Simulation summary

Formula	Case	Theory	Remark	Result
monoclinic (P21/c) ZrO2 with Al on 3.12% of the cation sites and F on 1.56% of the anion sites	stress-free, one quasi-random Zr31AlO63F cell	r2SCAN+rVV10	-	effective coordination number of Al 5.4; mean bond length of Al 1.935 Å; effective coordination number of Zr 6.7; mean bond length of Zr 2.138 Å; effective coordination number of O 3.4; mean bond length of O 2.131 Å
Al0.83Sc0.17N, layered hexagonal, buckling suppressed by constraint, In dopant on 4.17% of cation sites	stress-free, Al38Sc8In2N48 SQS supercell, one configuration	r2SCAN+rVV10	-	effective coordination number of Al 4.5; mean bond length of Al 1.965 Å; effective coordination number of In 4.9; mean bond length of In 2.127 Å; effective coordination number of Sc 4.9; mean bond length of Sc 2.094 Å
Ca and Si co-doped wurtzite AlN (8.33% and 8.33% of cation sites, respectively)	(0001) film, -3% biaxial strain, one Al40Ca4Si4N48 SQS	r2SCAN+rVV10	-	effective coordination number of Al 3.9; mean bond length of Al 1.865 Å; effective coordination number of Ca 4.0; mean bond length of Ca 2.193 Å; effective coordination number of Si 3.9; mean bond length of Si 1.766 Å
Zn and Zr co-doped wurtzite AlN (8.33% and 8.33% of cation sites, respectively)	(0001) film, +2% biaxial strain, one Al40Zn4Zr4N48 SQS	r2SCAN+rVV10	-	effective coordination number of Al 4.0; mean bond length of Al 1.912 Å; effective coordination number of Zn 4.0; mean bond length of Zn 2.059 Å; effective coordination number of Zr 4.1; mean bond length of Zr 2.074 Å
ZrO2:Al,Sc (P21/c monoclinic), Al on 6.25% and Sc on 6.25% of cation sites, compensating vacancies on 3.12% of O sites	stress-free, Zr28Al2Sc2O62 SQS supercell, one configuration	r2SCAN+rVV10	-	effective coordination number of Al 5.3; mean bond length of Al 1.918 Å; effective coordination number of Zr 6.5; mean bond length of Zr 2.131 Å; effective coordination number of Sc 6.7; mean bond length of Sc 2.156 Å
wurtzite AlN:C,O (4.17% C and 4.17% O on an anion-site basis)	supercell of Al48C2N44O2, σij = 0 for all components	r2SCAN+rVV10	-	effective coordination number of Al 4.0; mean bond length of Al 1.892 Å; effective coordination number of N 4.0; mean bond length of N 1.890 Å; effective coordination number of O 3.9; mean bond length of O 1.949 Å
Mg+Hf co-substituted rocksalt AlN (cation-site fractions: 4.17% Mg, 4.17% Hf)	stress-free, Al44Mg2Hf2N48 SQS supercell, one configuration	r2SCAN+rVV10	-	effective coordination number of Al 5.9; mean bond length of Al 2.027 Å; effective coordination number of Hf 6.0; mean bond length of Hf 2.121 Å; effective coordination number of Mg 6.0; mean bond length of Mg 2.120 Å
wurtzite AlN doped with 8.33% Gd on the cation sites	(0001) film, -2% biaxial strain, one Al44Gd4N48 SQS	r2SCAN+rVV10	-	effective coordination number of Al 4.0; mean bond length of Al 1.882 Å; effective coordination number of Gd 4.0; mean bond length of Gd 2.196 Å; effective coordination number of N 3.8; mean bond length of N 1.889 Å
Lu-doped rocksalt AlN with 25% of the cation sites substituted	stress-free, Al36Lu12N48 SQS supercell, one configuration	r2SCAN+rVV10	-	effective coordination number of Al 5.6; mean bond length of Al 2.066 Å; effective coordination number of Lu 5.8; mean bond length of Lu 2.234 Å; effective coordination number of N 5.5; mean bond length of N 2.097 Å
Be/O co-substituted zinc-blende Al0.67Sc0.33N with cation-site Be and anion-site O fractions of 8.33% and 8.33% respectively	stress-free, Al28Sc16Be4N44O4 SQS supercell, one configuration	r2SCAN+rVV10	-	effective coordination number of Al 4.0; mean bond length of Al 1.902 Å; effective coordination number of Sc 4.0; mean bond length of Sc 2.067 Å; effective coordination number of Be 3.0; mean bond length of Be 1.702 Å
antipolar orthorhombic (Pbca) HfO2 co-doped with 12.5 cat.% Al and 12.5 cat.% Ta	stress-free, Hf24Al4Ta4O64 SQS supercell, one configuration	r2SCAN+rVV10	-	effective coordination number of Al 5.2; mean bond length of Al 1.950 Å; effective coordination number of Hf 6.8; mean bond length of Hf 2.126 Å; effective coordination number of Ta 6.7; mean bond length of Ta 2.044 Å
Al0.67Sc0.33N (wurtzite), Ge content 18.8% of cation sites, compensating cation vacancies 6.25% of cation sites	stress-free, Al20Sc16Ge9N48 SQS supercell, one configuration	r2SCAN+rVV10	-	effective coordination number of Al 3.9; mean bond length of Al 1.902 Å; effective coordination number of Sc 4.1; mean bond length of Sc 2.089 Å; effective coordination number of Ge 3.9; mean bond length of Ge 1.873 Å
non-polar Pbcn phase of HfO2 with 3.12% of the cations replaced by Al and 3.12% by Nb	stress-free, Hf30AlNbO64 SQS supercell, one configuration	r2SCAN+rVV10	-	effective coordination number of Al 5.9; mean bond length of Al 1.957 Å; effective coordination number of Hf 5.8; mean bond length of Hf 2.079 Å; effective coordination number of Nb 5.7; mean bond length of Nb 1.983 Å
wurtzite Al0.67Sc0.33N doped with 8.33% Ga on the cation sites	(0001) film, +3% biaxial strain, one Al28Sc16Ga4N48 SQS	r2SCAN+rVV10	-	effective coordination number of Al 4.0; mean bond length of Al 1.927 Å; effective coordination number of Sc 4.2; mean bond length of Sc 2.110 Å; effective coordination number of Ga 3.9; mean bond length of Ga 1.979 Å
Al-doped polar orthorhombic HfO2 (Pca2₁) with Al on 6.25% of cation sites and charge-compensating vacancies on 1.56% of O sites	(111) film, +1% biaxial strain, one Hf30Al2O63 SQS	r2SCAN+rVV10	-	effective coordination number of Al 5.1; mean bond length of Al 1.916 Å; effective coordination number of Hf 6.5; mean bond length of Hf 2.126 Å; effective coordination number of O 3.3; mean bond length of O 2.110 Å
La–Al co-doped polar o-phase Hf0.5Zr0.5O2 (Pca2_1) with La on 3.12% and Al on 3.12% of cation sites, compensated by vacancies on 1.56% of O sites	stress-free, Hf15Zr15LaAlO63 SQS supercell, one configuration	r2SCAN+rVV10	-	effective coordination number of Al 4.7; mean bond length of Al 1.903 Å; effective coordination number of O 3.3; mean bond length of O 2.128 Å
rock salt AlN with Zn on 8.33% of the cation sites and Si on 8.33% of the cation sites	stress-free, one quasi-random Al40Zn4Si4N48 cell	r2SCAN+rVV10	-	effective coordination number of Al 5.9; mean bond length of Al 2.019 Å; effective coordination number of Si 5.9; mean bond length of Si 1.933 Å; effective coordination number of Zn 6.0; mean bond length of Zn 2.116 Å
wurtzite Al0.75Sc0.25N doped with 8.33% La on the cation sites	(0001) film, +2% biaxial strain, one Al32Sc12La4N48 SQS	r2SCAN+rVV10	-	effective coordination number of Al 3.9; mean bond length of Al 1.927 Å; effective coordination number of La 4.2; mean bond length of La 2.348 Å; effective coordination number of Sc 4.1; mean bond length of Sc 2.113 Å
wurtzite Al0.67Sc0.33N with Y on 16.7% of the cation sites	(0001) film at -1% biaxial strain, one quasi-random Al24Sc16Y8N48 cell	r2SCAN+rVV10	-	effective coordination number of Al 3.9; mean bond length of Al 1.914 Å; effective coordination number of Sc 4.0; mean bond length of Sc 2.092 Å; effective coordination number of Y 4.1; mean bond length of Y 2.223 Å
Ca and Ti co-doped wurtzite AlN (16.7% and 16.7% of cation sites, respectively)	(0001) film, -3% biaxial strain, one Al32Ca8Ti8N48 SQS	r2SCAN+rVV10	-	effective coordination number of Al 3.9; mean bond length of Al 1.881 Å; effective coordination number of Ca 4.0; mean bond length of Ca 2.243 Å; effective coordination number of Ti 3.9; mean bond length of Ti 1.906 Å
P42/nmc Hf0.5Zr0.5O2 containing 12.5 cation% Al, 6.25 cation% Ge and compensating vacancies on 3.12% of O sites	stress-free, Hf13Zr13Al4Ge2O62 SQS supercell, one configuration	r2SCAN+rVV10	the tetragonal cell is distorted, and is tetragonal only on average	effective coordination number of Al 4.7; mean bond length of Al 1.847 Å; effective coordination number of Hf 6.6; mean bond length of Hf 2.131 Å; effective coordination number of Zr 6.4; mean bond length of Zr 2.137 Å
Zn and Zr co-doped wurtzite AlN (16.7% and 16.7% of cation sites, respectively)	(0001) film, +3% biaxial strain, one Al32Zn8Zr8N48 SQS	r2SCAN+rVV10	-	effective coordination number of Al 3.9; mean bond length of Al 1.922 Å; effective coordination number of Zn 3.9; mean bond length of Zn 2.066 Å; effective coordination number of Zr 4.1; mean bond length of Zr 2.092 Å
Zn-Ti codoped zincblende AlN with 12.5% and 12.5% of the cations replaced, respectively	stress-free, Al36Zn6Ti6N48 SQS supercell, one configuration	r2SCAN+rVV10	-	effective coordination number of Al 4.0; mean bond length of Al 1.892 Å; effective coordination number of Ti 3.9; mean bond length of Ti 1.916 Å; effective coordination number of Zn 3.9; mean bond length of Zn 2.022 Å
non-polar orthorhombic (Pbcn) Hf0.5Zr0.5O2 with Al on 3.12% of the cation sites and Ta on 3.12% of the cation sites	stress-free, one quasi-random Hf15Zr15AlTaO64 cell	r2SCAN+rVV10	-	effective coordination number of Al 5.9; mean bond length of Al 1.954 Å; effective coordination number of Hf 5.8; mean bond length of Hf 2.078 Å; effective coordination number of Zr 5.8; mean bond length of Zr 2.095 Å